Relaxed structures from a DFT study of the reaction Ru(EtCp)2 → Ru(EtCp)* + EtCp* (dissociative adsorption) on Ir(111), with a quarter layer of O in fcc hollows (2×2)

They can include metastable forms and reference structures, such as a clean host or a free molecule. Learned potentials proposed many of the starting structures, and made any amorphous part.

A slab (C14H18Ir64O4Ru), relaxed in r2SCAN+rVV10 with the first 32 atoms held:
101
Lattice="10.8437 0 0 -5.4218 9.3909 0 0 0 27.5" pbc="T T F"
Ir 0 1.565 6
Ir 2.711 1.565 6
Ir 5.422 1.565 6
Ir 8.133 1.565 6
Ir -1.355 3.913 6
Ir 1.355 3.913 6
Ir 4.066 3.913 6
Ir 6.777 3.913 6
Ir -2.711 6.261 6
Ir 0 6.261 6
Ir 2.711 6.261 6
Ir 5.422 6.261 6
Ir -4.066 8.608 6
Ir -1.355 8.608 6
Ir 1.355 8.608 6
Ir 4.066 8.608 6
Ir 1.355 0.783 8.213
Ir 4.066 0.783 8.213
Ir 6.777 0.783 8.213
Ir 9.488 0.783 8.213
Ir 0 3.13 8.213
Ir 2.711 3.13 8.213
Ir 5.422 3.13 8.213
Ir 8.133 3.13 8.213
Ir -1.356 5.478 8.213
Ir 1.355 5.478 8.213
Ir 4.066 5.478 8.213
Ir 6.777 5.478 8.213
Ir -2.711 7.826 8.213
Ir 0 7.826 8.213
Ir 2.711 7.826 8.213
Ir 5.422 7.826 8.213
Ir 0.001 0.007 10.385
Ir 2.708 0.001 10.375
Ir 5.425 0.002 10.376
Ir 8.13 0 10.375
Ir -1.356 2.357 10.399
Ir 1.356 2.353 10.415
Ir 4.066 2.356 10.392
Ir 6.774 2.351 10.404
Ir -2.702 4.687 10.395
Ir 0.006 4.688 10.407
Ir 2.716 4.691 10.399
Ir 5.409 4.686 10.387
Ir -1.357 7.042 10.406
Ir 1.351 7.044 10.38
Ir 4.052 7.034 10.415
Ir 6.771 7.043 10.37
Ir 2.672 1.558 12.614
Ir 5.473 1.583 12.628
Ir 8.074 1.594 12.63
Ir 1.356 3.816 12.65
Ir 6.769 3.845 12.612
Ir -1.326 3.934 12.631
Ir -2.671 6.294 12.61
Ir -0.063 6.334 12.614
Ir 2.773 6.306 12.607
Ir 5.396 6.29 12.598
Ir 4.07 8.536 12.629
Ir -4.062 8.597 12.559
Ir -1.359 8.562 12.636
Ir 1.362 8.607 12.561
Ir 0.056 1.563 12.652
Ir 4.036 3.911 12.664
O 9.471 0.744 13.847
O 4.074 0.778 13.879
O 1.288 5.487 13.894
O 6.782 5.464 13.853
C 3.917 3.895 14.792
H 8.237 3.935 14.829
H 4.767 3.223 14.984
H 4.915 5.901 15.118
H -2.21 6.589 15.122
Ru 0.478 4.071 15.22
C 4.104 5.239 15.383
C 2.726 3.346 15.529
C -1.754 3.919 15.493
H 9.618 1.737 15.611
H 2.587 2.277 15.628
H 0.116 7.401 15.645
H 3.922 8.126 15.738
C -1.076 2.743 15.97
C -1.768 6.454 16.114
C -1.282 5.05 16.235
H -1.136 8.517 16.179
C 3.178 5.495 16.338
C -0.713 7.525 16.347
C 2.369 4.294 16.504
H -2.597 6.575 16.824
C 4.006 7.842 16.79
C -0.218 3.14 17.022
H 1.99 7.117 16.978
H 5.033 7.515 16.965
C 3.009 6.744 17.135
C -0.343 4.565 17.185
H -0.314 7.494 17.364
H 3.826 8.733 17.394
H 1.99 4.032 17.481
H 0.413 2.478 17.597
H 0.169 5.177 17.91
H 3.066 6.499 18.205

A slab (C14H18Ir64O4Ru), relaxed in r2SCAN+rVV10 with the first 32 atoms held:
101
Lattice="10.8437 0 0 -5.4218 9.3909 0 0 0 27.5" pbc="T T F"
Ir 0 1.565 6
Ir 2.711 1.565 6
Ir 5.422 1.565 6
Ir 8.133 1.565 6
Ir -1.355 3.913 6
Ir 1.355 3.913 6
Ir 4.066 3.913 6
Ir 6.777 3.913 6
Ir -2.711 6.261 6
Ir 0 6.261 6
Ir 2.711 6.261 6
Ir 5.422 6.261 6
Ir -4.066 8.608 6
Ir -1.355 8.608 6
Ir 1.355 8.608 6
Ir 4.066 8.608 6
Ir 1.355 0.783 8.213
Ir 4.066 0.783 8.213
Ir 6.777 0.783 8.213
Ir 9.488 0.783 8.213
Ir 0 3.13 8.213
Ir 2.711 3.13 8.213
Ir 5.422 3.13 8.213
Ir 8.133 3.13 8.213
Ir -1.356 5.478 8.213
Ir 1.355 5.478 8.213
Ir 4.066 5.478 8.213
Ir 6.777 5.478 8.213
Ir -2.711 7.826 8.213
Ir 0 7.826 8.213
Ir 2.711 7.826 8.213
Ir 5.422 7.826 8.213
Ir 2.704 0 10.388
Ir 5.428 0.002 10.371
Ir -1.355 2.346 10.373
Ir 1.359 2.351 10.409
Ir 4.064 2.359 10.394
Ir 6.77 2.364 10.419
Ir -2.706 4.698 10.378
Ir -0.001 4.69 10.374
Ir 2.716 4.686 10.398
Ir 5.406 4.689 10.4
Ir -1.361 7.047 10.391
Ir 1.358 7.044 10.374
Ir 4.061 7.039 10.427
Ir 6.766 7.041 10.384
Ir -5.414 9.384 10.408
Ir 2.719 9.387 10.39
Ir 0.041 1.598 12.63
Ir 2.65 1.583 12.607
Ir 5.466 1.576 12.604
Ir 8.08 1.591 12.615
Ir -1.362 3.903 12.558
Ir 1.348 3.85 12.633
Ir 6.782 3.856 12.599
Ir -2.613 6.282 12.599
Ir -0.06 6.295 12.617
Ir 2.71 6.274 12.608
Ir 5.345 6.267 12.603
Ir -1.34 8.543 12.603
Ir -4.065 8.565 12.607
Ir 1.361 8.604 12.558
Ir 4.068 8.52 12.749
Ir 4.087 3.915 12.895
O 4.068 0.74 13.843
O 9.447 0.826 13.863
O 1.278 5.487 13.861
O 6.849 5.637 13.907
Ru 5.879 7.337 14.911
C 4.208 3.317 15.037
C 3.785 4.673 14.983
H 2.571 0.111 15.086
H 6.309 1.397 15.091
H 3.517 2.489 15.125
H 2.745 4.948 15.063
H -0.023 0.774 15.425
H -1.947 6.427 15.435
H 8.274 2.832 15.734
C 5.521 3.274 15.696
C 4.798 5.512 15.691
H -0.736 8.584 15.726
C -3.581 8.949 15.653
C -4.947 9.309 15.851
C 6.284 2.027 15.99
C 5.827 4.535 16.093
C -2.037 6.975 16.382
C -3.321 7.744 16.377
C 7.708 2.257 16.474
H 4.288 6.016 16.515
H 0.1 7.254 16.519
C -0.805 7.864 16.543
H 8.223 1.305 16.614
H 6.748 4.792 16.597
H 5.719 1.439 16.727
C 5.302 8.354 16.726
C 6.32 7.406 17.064
H 4.287 8.371 17.091
H -2.077 6.221 17.173
H 7.734 2.8 17.422
H -0.832 8.414 17.487
H 6.198 6.548 17.706

A slab (C14H18Ir64O4Ru), relaxed in r2SCAN+rVV10 with the first 32 atoms held:
101
Lattice="10.8437 0 0 -5.4218 9.3909 0 0 0 27.5" pbc="T T F"
Ir 0 1.565 6
Ir 2.711 1.565 6
Ir 5.422 1.565 6
Ir 8.133 1.565 6
Ir -1.355 3.913 6
Ir 1.355 3.913 6
Ir 4.066 3.913 6
Ir 6.777 3.913 6
Ir -2.711 6.261 6
Ir 0 6.261 6
Ir 2.711 6.261 6
Ir 5.422 6.261 6
Ir -4.066 8.608 6
Ir -1.355 8.608 6
Ir 1.355 8.608 6
Ir 4.066 8.608 6
Ir 1.355 0.783 8.213
Ir 4.066 0.783 8.213
Ir 6.777 0.783 8.213
Ir 9.488 0.783 8.213
Ir 0 3.13 8.213
Ir 2.711 3.13 8.213
Ir 5.422 3.13 8.213
Ir 8.133 3.13 8.213
Ir -1.356 5.478 8.213
Ir 1.355 5.478 8.213
Ir 4.066 5.478 8.213
Ir 6.777 5.478 8.213
Ir -2.711 7.826 8.213
Ir 0 7.826 8.213
Ir 2.711 7.826 8.213
Ir 5.422 7.826 8.213
Ir 0.001 0.007 10.387
Ir 2.708 0.001 10.375
Ir 5.425 0.002 10.376
Ir 8.131 0 10.375
Ir -1.356 2.357 10.401
Ir 1.356 2.353 10.415
Ir 4.066 2.355 10.392
Ir 6.775 2.351 10.405
Ir -2.701 4.688 10.396
Ir 0.006 4.688 10.405
Ir 2.717 4.69 10.398
Ir 5.41 4.687 10.386
Ir -1.358 7.041 10.408
Ir 1.351 7.045 10.379
Ir 4.052 7.034 10.417
Ir 6.772 7.044 10.369
Ir 2.675 1.558 12.613
Ir 5.474 1.585 12.628
Ir 8.075 1.593 12.63
Ir 1.359 3.816 12.648
Ir 6.77 3.848 12.61
Ir -1.325 3.934 12.632
Ir -2.674 6.294 12.612
Ir -0.059 6.332 12.61
Ir 2.767 6.304 12.604
Ir 5.4 6.29 12.595
Ir 4.069 8.534 12.631
Ir -4.061 8.597 12.56
Ir -1.357 8.562 12.636
Ir 1.362 8.607 12.561
Ir 0.058 1.564 12.658
Ir 4.038 3.914 12.663
O 9.471 0.738 13.847
O 4.076 0.778 13.878
O 1.275 5.476 13.901
O 6.781 5.465 13.86
C 3.923 3.913 14.791
H 8.216 4.02 14.822
H 4.798 3.277 14.987
H 4.801 5.985 15.108
H -1.642 6.799 15.075
Ru 0.455 4.03 15.205
C 4.038 5.268 15.378
C 2.752 3.318 15.516
C -1.773 3.964 15.479
H 9.506 1.762 15.573
H 2.637 2.245 15.599
C -1.146 2.755 15.945
C -1.631 6.498 16.129
C -1.245 5.064 16.233
H 7.075 6.154 16.231
C 3.089 5.485 16.319
C 2.341 4.243 16.488
H -0.873 7.113 16.623
H -3.283 7.812 16.596
C -3.014 6.762 16.731
H 3.513 7.52 16.699
H 1.815 7.103 16.797
C -0.269 3.1 17.001
C 2.823 6.752 17.058
C -0.341 4.524 17.184
H 1.968 3.949 17.457
H 0.332 2.405 17.569
H -3.034 6.532 17.799
H 0.189 5.115 17.915
C 2.937 6.612 18.577
H 3.947 6.311 18.861
H 2.249 5.858 18.965
H 2.708 7.555 19.076

A slab (C14H18Ir64O4Ru), relaxed in r2SCAN+rVV10 with the first 32 atoms held:
101
Lattice="10.8437 0 0 -5.4218 9.3909 0 0 0 27.5" pbc="T T F"
Ir 0 1.565 6
Ir 2.711 1.565 6
Ir 5.422 1.565 6
Ir 8.133 1.565 6
Ir -1.356 3.913 6
Ir 1.356 3.913 6
Ir 4.066 3.913 6
Ir 6.777 3.913 6
Ir -2.711 6.261 6
Ir 0 6.261 6
Ir 2.711 6.261 6
Ir 5.422 6.261 6
Ir -4.066 8.608 6
Ir -1.356 8.608 6
Ir 1.356 8.608 6
Ir 4.066 8.608 6
Ir 1.356 0.783 8.214
Ir 4.066 0.783 8.214
Ir 6.777 0.783 8.214
Ir 9.488 0.783 8.214
Ir 0 3.13 8.214
Ir 2.711 3.13 8.214
Ir 5.422 3.13 8.214
Ir 8.133 3.13 8.214
Ir -1.356 5.478 8.214
Ir 1.356 5.478 8.214
Ir 4.066 5.478 8.214
Ir 6.777 5.478 8.214
Ir -2.711 7.826 8.214
Ir 0 7.826 8.214
Ir 2.711 7.826 8.214
Ir 5.422 7.826 8.214
Ir 0.003 0.001 10.381
Ir 2.708 -0.001 10.38
Ir 8.13 0.003 10.382
Ir -1.356 2.358 10.403
Ir 1.349 2.351 10.407
Ir 4.066 2.35 10.381
Ir 6.779 2.35 10.404
Ir -2.702 4.691 10.397
Ir -0.008 4.692 10.396
Ir 2.712 4.693 10.38
Ir 5.42 4.694 10.379
Ir -4.067 7.046 10.379
Ir -1.358 7.04 10.405
Ir 1.353 7.046 10.379
Ir 4.063 7.046 10.407
Ir 0.003 9.389 10.381
Ir 0.065 1.581 12.629
Ir 2.665 1.591 12.635
Ir 5.471 1.59 12.64
Ir 8.072 1.584 12.629
Ir 6.766 3.846 12.611
Ir 1.372 3.852 12.618
Ir 4.07 3.913 12.561
Ir -2.655 6.299 12.622
Ir -0.046 6.302 12.623
Ir 2.767 6.293 12.641
Ir 5.358 6.297 12.634
Ir 4.067 8.545 12.644
Ir -4.063 8.603 12.564
Ir -1.354 8.555 12.634
Ir 1.357 8.605 12.563
Ir -1.35 3.904 12.701
O 6.767 5.481 13.838
O 4.07 0.782 13.872
O 9.49 0.78 13.858
O 1.361 5.481 13.858
C -1.356 3.805 14.796
H -1.242 5.078 14.801
H -3.472 7.332 15.248
H 7.285 3.812 15.33
H 0.806 3.436 15.376
H -0.652 7.633 15.398
C 8.296 3.581 15.628
C -0.235 3.38 15.655
H 0.899 0.032 16.04
H 2.654 0.205 16.013
C -3.455 7.559 16.318
C -0.871 7.196 16.366
H 6.718 1.15 16.51
C -3.594 9.073 16.5
Ru -1.269 5.043 16.6
H 6.535 7.036 16.757
C -0.747 2.908 16.882
C 8.669 3.021 16.87
C -2.189 7.029 16.91
H 1.155 6.614 17.1
C 0.088 6.648 17.261
H 8.054 0.412 17.389
C 7.218 1.109 17.48
H -3.603 9.35 17.558
H -0.157 2.529 17.705
C 7.712 2.502 17.891
H 6.862 3.184 17.974
H 6.515 0.712 18.213
C -2.024 6.357 18.165
C -0.628 6.118 18.378
H -2.827 6.077 18.831
H 8.195 2.462 18.871
H -0.191 5.621 19.231

A slab (C14H18Ir64O4Ru), relaxed in r2SCAN+rVV10 with the first 32 atoms held:
101
Lattice="10.8437 0 0 -5.4218 9.3909 0 0 0 27.5" pbc="T T F"
Ir 0 1.565 6
Ir 2.711 1.565 6
Ir 5.422 1.565 6
Ir 8.133 1.565 6
Ir -1.355 3.913 6
Ir 1.355 3.913 6
Ir 4.066 3.913 6
Ir 6.777 3.913 6
Ir -2.711 6.261 6
Ir 0 6.261 6
Ir 2.711 6.261 6
Ir 5.422 6.261 6
Ir -4.066 8.608 6
Ir -1.355 8.608 6
Ir 1.355 8.608 6
Ir 4.066 8.608 6
Ir 1.355 0.783 8.213
Ir 4.066 0.783 8.213
Ir 6.777 0.783 8.213
Ir 9.488 0.783 8.213
Ir 0 3.13 8.213
Ir 2.711 3.13 8.213
Ir 5.422 3.13 8.213
Ir 8.133 3.13 8.213
Ir -1.356 5.478 8.213
Ir 1.355 5.478 8.213
Ir 4.066 5.478 8.213
Ir 6.777 5.478 8.213
Ir -2.711 7.826 8.213
Ir 0 7.826 8.213
Ir 2.711 7.826 8.213
Ir 5.422 7.826 8.213
Ir 2.704 0.011 10.383
Ir 10.834 0.012 10.38
Ir -1.355 2.363 10.409
Ir 1.354 2.353 10.447
Ir 4.069 2.351 10.388
Ir 6.779 2.351 10.407
Ir -2.703 4.696 10.398
Ir -0.004 4.692 10.416
Ir 2.725 4.685 10.378
Ir 5.427 4.706 10.362
Ir -1.378 7.048 10.407
Ir 1.343 7.029 10.415
Ir 4.05 7.046 10.419
Ir 6.767 7.057 10.368
Ir 0.002 9.387 10.373
Ir 2.701 9.389 10.382
Ir 0.015 1.592 12.632
Ir 5.505 1.556 12.628
Ir 8.088 1.589 12.633
Ir 6.767 3.85 12.622
Ir 4.104 3.885 12.574
Ir -2.756 6.318 12.591
Ir -0.096 6.306 12.612
Ir 2.735 6.265 12.623
Ir 5.37 6.301 12.613
Ir 4.047 8.549 12.638
Ir -4.088 8.635 12.565
Ir -1.389 8.582 12.581
Ir 1.343 8.58 12.566
Ir -1.347 3.942 12.666
Ir 1.393 3.907 12.653
Ir 2.657 1.6 12.755
O 4.126 0.714 13.873
O 9.463 0.773 13.89
O 6.707 5.455 13.866
O 2.046 5.134 14.191
C -0.506 5.854 14.709
Ru 2.842 3.432 14.752
C -0.927 4.421 14.808
H -0.179 3.651 14.993
H 0.517 6.098 15.006
C -1.555 6.586 15.378
H 2.63 0.078 15.544
H 7.087 3.073 15.477
H -1.562 7.663 15.486
H 0.314 1.097 15.625
C -2.116 4.391 15.607
H 8.616 2.281 15.744
H 4.94 1.702 15.777
C -2.479 5.71 15.929
C 8.027 3.153 16.042
C 4.167 2.363 16.137
H 5.188 4.362 16.163
C 4.304 3.769 16.347
C 2.256 0.591 16.433
C 2.816 1.979 16.445
H -5.033 8.895 16.355
C 0.736 0.533 16.459
H -3.365 6.001 16.477
C 3.041 4.25 16.802
C 2.133 3.163 16.875
H 2.792 5.288 16.968
H 1.094 3.227 17.162
H 2.669 0.054 17.298
H 0.33 0.933 17.392
C 7.729 3.121 17.541
H 7.191 2.209 17.802
H 7.116 3.969 17.849
H 8.653 3.15 18.124

A slab (Ir64O4), relaxed in r2SCAN+rVV10 with the first 32 atoms held:
68
Lattice="10.8437 0 0 -5.4218 9.3909 0 0 0 25" pbc="T T F"
Ir 0 1.565 6
Ir 2.711 1.565 6
Ir 5.422 1.565 6
Ir 8.133 1.565 6
Ir -1.355 3.913 6
Ir 1.355 3.913 6
Ir 4.066 3.913 6
Ir 6.777 3.913 6
Ir -2.711 6.261 6
Ir 0 6.261 6
Ir 2.711 6.261 6
Ir 5.422 6.261 6
Ir -4.066 8.608 6
Ir -1.355 8.608 6
Ir 1.355 8.608 6
Ir 4.066 8.608 6
Ir 1.355 0.783 8.213
Ir 4.066 0.783 8.213
Ir 6.777 0.783 8.213
Ir 9.488 0.783 8.213
Ir 0 3.13 8.213
Ir 2.711 3.13 8.213
Ir 5.422 3.13 8.213
Ir 8.133 3.13 8.213
Ir -1.356 5.478 8.213
Ir 1.355 5.478 8.213
Ir 4.066 5.478 8.213
Ir 6.777 5.478 8.213
Ir -2.711 7.826 8.213
Ir 0 7.826 8.213
Ir 2.711 7.826 8.213
Ir 5.422 7.826 8.213
Ir 1.353 2.348 10.398
Ir 6.775 2.349 10.399
Ir -1.357 2.352 10.381
Ir 4.065 2.351 10.381
Ir -2.709 4.694 10.381
Ir -0.003 4.694 10.381
Ir 2.714 4.694 10.382
Ir 5.418 4.694 10.382
Ir -4.067 7.047 10.382
Ir -1.357 7.044 10.399
Ir 1.355 7.047 10.381
Ir 4.065 7.044 10.399
Ir -5.42 9.39 10.381
Ir -2.714 9.39 10.382
Ir 0.002 9.389 10.382
Ir 2.708 9.389 10.381
Ir 0.066 1.6 12.639
Ir 2.649 1.601 12.636
Ir 5.489 1.6 12.639
Ir 8.072 1.6 12.635
Ir 1.359 3.839 12.638
Ir 6.781 3.837 12.639
Ir -1.352 3.911 12.561
Ir 4.071 3.911 12.562
Ir -2.644 6.295 12.639
Ir -0.06 6.296 12.635
Ir 2.777 6.296 12.638
Ir 5.361 6.296 12.635
Ir -1.352 8.533 12.639
Ir 4.069 8.533 12.638
Ir -4.062 8.606 12.561
Ir 1.359 8.607 12.561
O 4.069 0.781 13.824
O 9.491 0.78 13.826
O 1.359 5.477 13.826
O 6.78 5.476 13.825

A slab (C14H18Ir64O4Ru), relaxed in r2SCAN+rVV10 with the first 32 atoms held:
101
Lattice="10.8437 0 0 -5.4218 9.3909 0 0 0 25" pbc="T T F"
Ir 0 1.565 6
Ir 2.711 1.565 6
Ir 5.422 1.565 6
Ir 8.133 1.565 6
Ir -1.355 3.913 6
Ir 1.355 3.913 6
Ir 4.066 3.913 6
Ir 6.777 3.913 6
Ir -2.711 6.261 6
Ir 0 6.261 6
Ir 2.711 6.261 6
Ir 5.422 6.261 6
Ir -4.066 8.608 6
Ir -1.355 8.608 6
Ir 1.355 8.608 6
Ir 4.066 8.608 6
Ir 1.355 0.783 8.213
Ir 4.066 0.783 8.213
Ir 6.777 0.783 8.213
Ir 9.488 0.783 8.213
Ir 0 3.13 8.213
Ir 2.711 3.13 8.213
Ir 5.422 3.13 8.213
Ir 8.133 3.13 8.213
Ir -1.356 5.478 8.213
Ir 1.355 5.478 8.213
Ir 4.066 5.478 8.213
Ir 6.777 5.478 8.213
Ir -2.711 7.826 8.213
Ir 0 7.826 8.213
Ir 2.711 7.826 8.213
Ir 5.422 7.826 8.213
Ir 0.001 0.007 10.385
Ir 2.708 0.001 10.375
Ir 5.425 0.002 10.376
Ir 8.13 0 10.375
Ir -1.356 2.357 10.399
Ir 1.356 2.353 10.415
Ir 4.066 2.356 10.392
Ir 6.774 2.351 10.404
Ir -2.702 4.687 10.395
Ir 0.006 4.688 10.407
Ir 2.717 4.691 10.399
Ir 5.409 4.686 10.387
Ir -1.357 7.042 10.406
Ir 1.351 7.044 10.38
Ir 4.052 7.034 10.415
Ir 6.771 7.043 10.37
Ir 2.672 1.558 12.614
Ir 5.473 1.583 12.628
Ir 8.074 1.594 12.63
Ir 1.356 3.816 12.65
Ir 6.769 3.845 12.612
Ir -1.326 3.934 12.631
Ir -2.671 6.294 12.61
Ir -0.063 6.334 12.614
Ir 2.773 6.306 12.607
Ir 5.397 6.29 12.598
Ir 4.07 8.536 12.63
Ir -4.062 8.597 12.559
Ir -1.358 8.562 12.636
Ir 1.362 8.607 12.561
Ir 0.056 1.563 12.652
Ir 4.036 3.911 12.664
O 9.471 0.744 13.848
O 4.074 0.778 13.879
O 1.288 5.487 13.895
O 6.782 5.464 13.853
C 3.917 3.895 14.792
H 8.238 3.937 14.829
H 4.767 3.224 14.984
H 4.913 5.902 15.118
H -2.208 6.591 15.123
Ru 0.478 4.07 15.219
C 4.103 5.239 15.383
C 2.727 3.346 15.528
C -1.753 3.92 15.493
H 9.617 1.738 15.613
H 2.588 2.277 15.626
H 0.12 7.4 15.643
H 3.921 8.127 15.742
C -1.076 2.743 15.971
C -1.766 6.455 16.114
C -1.28 5.051 16.236
H -1.131 8.518 16.179
C 3.178 5.494 16.339
C -0.709 7.526 16.346
C 2.369 4.292 16.505
H -2.594 6.578 16.825
C 4.005 7.841 16.794
C -0.218 3.14 17.023
H 1.99 7.115 16.982
H 5.033 7.514 16.968
C 3.008 6.742 17.138
C -0.343 4.565 17.186
H -0.309 7.494 17.363
H 3.825 8.731 17.4
H 1.99 4.03 17.481
H 0.413 2.478 17.598
H 0.171 5.177 17.91
H 3.066 6.495 18.207

A slab (C14H18Ir64O4Ru), relaxed in r2SCAN+rVV10 with the first 32 atoms held:
101
Lattice="10.8437 0 0 -5.4218 9.3909 0 0 0 25" pbc="T T F"
Ir 0 1.565 6
Ir 2.711 1.565 6
Ir 5.422 1.565 6
Ir 8.133 1.565 6
Ir -1.355 3.913 6
Ir 1.355 3.913 6
Ir 4.066 3.913 6
Ir 6.777 3.913 6
Ir -2.711 6.261 6
Ir 0 6.261 6
Ir 2.711 6.261 6
Ir 5.422 6.261 6
Ir -4.066 8.608 6
Ir -1.355 8.608 6
Ir 1.355 8.608 6
Ir 4.066 8.608 6
Ir 1.355 0.783 8.213
Ir 4.066 0.783 8.213
Ir 6.777 0.783 8.213
Ir 9.488 0.783 8.213
Ir 0 3.13 8.213
Ir 2.711 3.13 8.213
Ir 5.422 3.13 8.213
Ir 8.133 3.13 8.213
Ir -1.356 5.478 8.213
Ir 1.355 5.478 8.213
Ir 4.066 5.478 8.213
Ir 6.777 5.478 8.213
Ir -2.711 7.826 8.213
Ir 0 7.826 8.213
Ir 2.711 7.826 8.213
Ir 5.422 7.826 8.213
Ir 5.424 0.004 10.371
Ir -1.356 2.35 10.374
Ir 1.354 2.349 10.404
Ir 4.063 2.362 10.388
Ir 6.77 2.364 10.412
Ir -2.708 4.698 10.38
Ir -0.001 4.692 10.375
Ir 2.718 4.691 10.395
Ir 5.415 4.695 10.397
Ir -1.361 7.046 10.405
Ir 1.355 7.045 10.376
Ir 4.064 7.041 10.416
Ir 6.766 7.041 10.408
Ir -5.413 9.386 10.4
Ir -2.722 9.388 10.396
Ir 2.714 9.386 10.382
Ir 0.055 1.602 12.632
Ir 2.659 1.607 12.611
Ir 5.462 1.572 12.598
Ir 8.07 1.597 12.623
Ir 6.789 3.834 12.602
Ir -1.354 3.907 12.56
Ir 1.35 3.86 12.629
Ir -2.612 6.279 12.618
Ir -0.036 6.285 12.636
Ir 2.727 6.296 12.618
Ir -4.059 8.574 12.63
Ir -1.344 8.552 12.614
Ir 1.347 8.61 12.56
Ir 4.038 8.565 12.649
Ir 4.088 3.939 12.667
Ir 5.336 6.312 12.652
O 9.46 0.821 13.849
O 4.054 0.781 13.851
O 1.351 5.473 13.88
O 6.823 5.535 13.886
H 1.985 0.312 14.826
C 4.159 4.039 14.799
H 3.156 3.632 14.997
H 5.426 2.181 15.109
H -1.351 7.647 15.116
Ru 6.017 6.944 15.219
H 8.51 3.265 15.341
C 5.247 3.214 15.372
C 4.281 5.344 15.536
C -3.868 8.967 15.489
H 10.236 0.181 15.593
H 3.417 5.984 15.658
C 5.615 8.95 15.959
H -2.359 4.869 16.06
C -1.651 7.754 16.165
C -3.116 8.009 16.246
H 4.323 0.454 16.33
C 8.457 3.802 16.293
C 5.948 3.894 16.311
C 5.303 5.189 16.493
H -1.417 6.806 16.658
H 0.219 8.719 16.665
C -0.851 8.894 16.802
H -1.501 3.548 16.879
C 7.166 3.435 17.039
C 5.535 8.013 17.015
H 7.125 2.349 17.17
C -4.003 7.436 17.192
H 5.274 5.635 17.476
H 4.646 7.787 17.585
H -3.713 6.694 17.921
H -1.056 8.973 17.872
H 7.184 3.876 18.042

A slab (C14H18Ir64O4Ru), relaxed in r2SCAN+rVV10 with the first 32 atoms held:
101
Lattice="10.8437 0 0 -5.4218 9.3909 0 0 0 25" pbc="T T F"
Ir 0 1.565 6
Ir 2.711 1.565 6
Ir 5.422 1.565 6
Ir 8.133 1.565 6
Ir -1.355 3.913 6
Ir 1.355 3.913 6
Ir 4.066 3.913 6
Ir 6.777 3.913 6
Ir -2.711 6.261 6
Ir 0 6.261 6
Ir 2.711 6.261 6
Ir 5.422 6.261 6
Ir -4.066 8.608 6
Ir -1.355 8.608 6
Ir 1.355 8.608 6
Ir 4.066 8.608 6
Ir 1.355 0.783 8.213
Ir 4.066 0.783 8.213
Ir 6.777 0.783 8.213
Ir 9.488 0.783 8.213
Ir 0 3.13 8.213
Ir 2.711 3.13 8.213
Ir 5.422 3.13 8.213
Ir 8.133 3.13 8.213
Ir -1.356 5.478 8.213
Ir 1.355 5.478 8.213
Ir 4.066 5.478 8.213
Ir 6.777 5.478 8.213
Ir -2.711 7.826 8.213
Ir 0 7.826 8.213
Ir 2.711 7.826 8.213
Ir 5.422 7.826 8.213
Ir 0.002 0 10.38
Ir 2.717 0.01 10.374
Ir 6.774 2.347 10.408
Ir -1.352 2.351 10.375
Ir 1.357 2.356 10.43
Ir 4.065 2.355 10.393
Ir -2.704 4.688 10.375
Ir 0.011 4.697 10.394
Ir 2.705 4.692 10.431
Ir 5.408 4.688 10.379
Ir -1.353 7.047 10.394
Ir 1.371 7.029 10.407
Ir 4.051 7.035 10.438
Ir 6.774 7.045 10.364
Ir 0.011 9.386 10.385
Ir 2.706 9.382 10.374
Ir 0.047 1.555 12.625
Ir 2.682 1.574 12.631
Ir 5.485 1.584 12.638
Ir 8.089 1.584 12.628
Ir 6.794 3.846 12.615
Ir -1.344 3.914 12.556
Ir 4.07 3.916 12.624
Ir -2.665 6.292 12.62
Ir -0.117 6.341 12.596
Ir 5.463 6.312 12.557
Ir -4.039 8.611 12.556
Ir -1.348 8.567 12.639
Ir 1.38 8.593 12.571
Ir 4.097 8.595 12.63
Ir 1.346 3.774 12.715
Ir 2.871 6.34 12.837
O 1.256 5.487 13.791
O 4.081 0.778 13.883
O 9.486 0.8 13.897
O 6.801 5.467 13.865
C 4.061 4.366 14.661
H -1.799 3.537 14.774
C 3.661 5.83 14.758
H 5.109 4.209 14.948
H 4.519 6.489 14.93
H -2.4 6.027 15.316
Ru 1.095 4.375 15.505
C -1.086 3.687 15.587
H -0.461 7.544 15.633
H -0.095 1.681 15.715
C 3.185 3.687 15.662
H 1.701 7.746 15.817
H 4.048 8.444 15.829
H 3.317 2.637 15.895
C 2.759 5.92 15.959
C -0.214 2.678 16.11
C -1.891 6.061 16.28
C -1.02 4.856 16.399
C -1.189 7.403 16.435
H -1.913 8.216 16.36
C 2.37 7.245 16.526
C 2.843 4.679 16.643
C 3.574 8.163 16.772
H -2.682 5.963 17.036
C 0.429 3.236 17.24
H 3.249 9.085 17.258
C -0.038 4.588 17.391
H -0.672 7.493 17.393
H 4.319 7.678 17.409
H 1.807 7.102 17.452
H 2.685 4.533 17.705
H 1.147 2.736 17.872
H 0.275 5.277 18.163
